Calculated properties

According to r2SCAN meta-GGA, Sr3Rh7Si2 [R-3m] has an unscreened plasma energy of the conduction electrons of 2.89 eV, a minimum unscreened plasma energy over polarizations of 2.77 eV, a lowest plasmon energy of 10.91 eV, a Q_LSP (−ε′/ε″) at 633 nm of 0.55, a solar absorptance of an opaque sample of 37 % and a fraction of daylight transmitted by a 10-nm-thick film of 30 %.
According to r2SCAN meta-GGA, Mg2IrAu [Fm-3m] has an unscreened plasma energy of the conduction electrons of 6.73 eV, a lowest plasmon energy of 14.90 eV, a Q_LSP (−ε′/ε″) at 633 nm of 0.79, a solar absorptance of an opaque sample of 28 %, a fraction of daylight transmitted by a 10-nm-thick film of 31 % and an average interband ε₂ between 800 and 2500 nm of 31.
According to r2SCAN meta-GGA, Sc6P5Se [#12] has an unscreened plasma energy of the conduction electrons of 3.54 eV, a lowest plasmon energy of 0.88 eV, a transparency window width above the plasmon energy of 0.06 eV, a solar absorptance of an opaque sample of 60 %, a fraction of daylight transmitted by a 10-nm-thick film of 34 % and a hyperbolic bandwidth of 0.00 eV.
At the r2SCAN meta-GGA level, Ga2Ru3V [#123] shows an unscreened plasma energy of the conduction electrons of 4.38 eV, a minimum unscreened plasma energy over polarizations of 3.52 eV, a lowest plasmon energy of 20.19 eV, a solar absorptance of an opaque sample of 43 %, a fraction of daylight transmitted by a 10-nm-thick film of 12 % and a hyperbolic bandwidth of 0.00 eV.
At the r2SCAN meta-GGA level, AlTaMn2 [#123] shows an unscreened plasma energy of the conduction electrons of 4.08 eV, a minimum unscreened plasma energy over polarizations of 3.73 eV, a lowest plasmon energy of 18.88 eV, a solar absorptance of an opaque sample of 46 %, a fraction of daylight transmitted by a 10-nm-thick film of 25 % and a hyperbolic bandwidth of 0.00 eV.
At the r2SCAN meta-GGA level, CuNi3Mg2 [#166] shows an unscreened plasma energy of the conduction electrons of 4.82 eV, a minimum unscreened plasma energy over polarizations of 4.64 eV, a lowest plasmon energy of 11.05 eV, a Q_LSP (−ε′/ε″) at 633 nm of 0.58, a solar absorptance of an opaque sample of 34 % and a fraction of daylight transmitted by a 10-nm-thick film of 30 %.
According to r2SCAN meta-GGA, Y5TiN6 [C2/m] has an unscreened plasma energy of the conduction electrons of 3.49 eV, a minimum unscreened plasma energy over polarizations of 3.27 eV, a lowest plasmon energy of 1.33 eV, a transparency window width above the plasmon energy of 0.49 eV, a solar absorptance of an opaque sample of 64 % and a fraction of daylight transmitted by a 10-nm-thick film of 64 %.
According to r2SCAN meta-GGA, CrCoIr2 [Pmm2] has an unscreened plasma energy of the conduction electrons of 5.34 eV, a minimum unscreened plasma energy over polarizations of 4.44 eV, a Q_LSP (−ε′/ε″) at 633 nm of 0.12, a solar absorptance of an opaque sample of 33 %, a fraction of daylight transmitted by a 10-nm-thick film of 11 % and a hyperbolic bandwidth of 0.00 eV.
According to r2SCAN meta-GGA, BiRhMg [#216] has an unscreened plasma energy of the conduction electrons of 6.21 eV, a lowest plasmon energy of 2.79 eV, a transparency window width above the plasmon energy of 0.00 eV, a Q_LSP (−ε′/ε″) at 633 nm of 0.26, a solar absorptance of an opaque sample of 37 % and a fraction of daylight transmitted by a 10-nm-thick film of 42 %.
At the r2SCAN meta-GGA level, NiHf3C [#63] shows an unscreened plasma energy of the conduction electrons of 2.83 eV, a minimum unscreened plasma energy over polarizations of 1.88 eV, a lowest plasmon energy of 18.72 eV, a Q_LSP (−ε′/ε″) at 633 nm of 0.22, a solar absorptance of an opaque sample of 44 % and a fraction of daylight transmitted by a 10-nm-thick film of 28 %.
According to r2SCAN meta-GGA, AuAgSrBa [#216] has an unscreened plasma energy of the conduction electrons of 4.45 eV, a lowest plasmon energy of 6.42 eV, a Q_LSP (−ε′/ε″) at 633 nm of 0.08, a solar absorptance of an opaque sample of 45 %, a fraction of daylight transmitted by a 10-nm-thick film of 50 % and an average interband ε₂ between 800 and 2500 nm of 16.
At the r2SCAN meta-GGA level, Ni9SrP5 [#194] shows an unscreened plasma energy of the conduction electrons of 2.44 eV, a minimum unscreened plasma energy over polarizations of 1.71 eV, a lowest plasmon energy of 19.68 eV, a solar absorptance of an opaque sample of 48 %, a fraction of daylight transmitted by a 10-nm-thick film of 26 % and a hyperbolic bandwidth of 0.00 eV.
According to r2SCAN meta-GGA, InAu5Ag4 [#123] has an unscreened plasma energy of the conduction electrons of 7.79 eV, a Q_LSP (−ε′/ε″) at 633 nm of 3.3, a solar absorptance of an opaque sample of 17 %, a fraction of daylight transmitted by a 10-nm-thick film of 44 %, a hyperbolic bandwidth of 0.00 eV and an average interband ε₂ between 800 and 2500 nm of 28.
At the r2SCAN meta-GGA level, Y5CoAg2 [Pbam] shows an unscreened plasma energy of the conduction electrons of 2.10 eV, a minimum unscreened plasma energy over polarizations of 1.52 eV, a lowest plasmon energy of 11.97 eV, a Q_LSP (−ε′/ε″) at 633 nm of 0.24, a solar absorptance of an opaque sample of 41 % and a fraction of daylight transmitted by a 10-nm-thick film of 30 %.
According to r2SCAN meta-GGA, AlPtCu2 [#119] has an unscreened plasma energy of the conduction electrons of 7.13 eV, a minimum unscreened plasma energy over polarizations of 6.32 eV, a lowest plasmon energy of 18.17 eV, a Q_LSP (−ε′/ε″) at 633 nm of 0.86, a solar absorptance of an opaque sample of 30 % and a fraction of daylight transmitted by a 10-nm-thick film of 36 %.
According to r2SCAN meta-GGA, ZnPdSrSi2 [#119] has an unscreened plasma energy of the conduction electrons of 5.15 eV, a minimum unscreened plasma energy over polarizations of 5.03 eV, a lowest plasmon energy of 14.28 eV, a solar absorptance of an opaque sample of 47 %, a fraction of daylight transmitted by a 10-nm-thick film of 37 % and a hyperbolic bandwidth of 0.00 eV.
At the r2SCAN meta-GGA level, AgBa4 [#221] shows an unscreened plasma energy of the conduction electrons of 1.99 eV, a lowest plasmon energy of 5.04 eV, a Q_LSP (−ε′/ε″) at 633 nm of 1.3, a solar absorptance of an opaque sample of 39 %, a fraction of daylight transmitted by a 10-nm-thick film of 56 % and an average interband ε₂ between 800 and 2500 nm of 26.
At the r2SCAN meta-GGA level, Sn3Zn6Y2 [#189] shows an unscreened plasma energy of the conduction electrons of 2.58 eV, a minimum unscreened plasma energy over polarizations of 2.47 eV, a lowest plasmon energy of 13.44 eV, a solar absorptance of an opaque sample of 39 %, a fraction of daylight transmitted by a 10-nm-thick film of 10 % and a hyperbolic bandwidth of 0.00 eV.
According to r2SCAN meta-GGA, InPdLu [#189] has an unscreened plasma energy of the conduction electrons of 4.06 eV, a minimum unscreened plasma energy over polarizations of 3.31 eV, a lowest plasmon energy of 6.82 eV, a Q_LSP (−ε′/ε″) at 633 nm of 0.12, a solar absorptance of an opaque sample of 43 % and a fraction of daylight transmitted by a 10-nm-thick film of 27 %.
According to r2SCAN meta-GGA, Ga2Pt2MnTi [#164] has an unscreened plasma energy of the conduction electrons of 5.49 eV, a minimum unscreened plasma energy over polarizations of 5.40 eV, a lowest plasmon energy of 15.16 eV, a Q_LSP (−ε′/ε″) at 633 nm of 0.12, a solar absorptance of an opaque sample of 40 % and a fraction of daylight transmitted by a 10-nm-thick film of 30 %.
According to r2SCAN meta-GGA, Ga3Hf [#221] has an unscreened plasma energy of the conduction electrons of 7.99 eV, a lowest plasmon energy of 15.23 eV, a Q_LSP (−ε′/ε″) at 633 nm of 0.64, a solar absorptance of an opaque sample of 27 %, a fraction of daylight transmitted by a 10-nm-thick film of 25 % and an average interband ε₂ between 800 and 2500 nm of 41.
According to r2SCAN meta-GGA, Ca6Al2NF [Fm-3m] has an unscreened plasma energy of the conduction electrons of 3.57 eV, a lowest plasmon energy of 1.19 eV, a transparency window width above the plasmon energy of 0.00 eV, a solar absorptance of an opaque sample of 60 %, a fraction of daylight transmitted by a 10-nm-thick film of 46 % and an average interband ε₂ between 800 and 2500 nm of 1.6.
According to r2SCAN meta-GGA, Zr [#194] has an unscreened plasma energy of the conduction electrons of 4.75 eV, a minimum unscreened plasma energy over polarizations of 4.01 eV, a lowest plasmon energy of 7.97 eV, a Q_LSP (−ε′/ε″) at 633 nm of 0.19, a solar absorptance of an opaque sample of 36 % and a fraction of daylight transmitted by a 10-nm-thick film of 23 %.
According to r2SCAN meta-GGA, Al2AuBa [#166] has an unscreened plasma energy of the conduction electrons of 4.28 eV, a minimum unscreened plasma energy over polarizations of 2.78 eV, a lowest plasmon energy of 10.75 eV, a Q_LSP (−ε′/ε″) at 633 nm of 0.04, a solar absorptance of an opaque sample of 51 % and a fraction of daylight transmitted by a 10-nm-thick film of 49 %.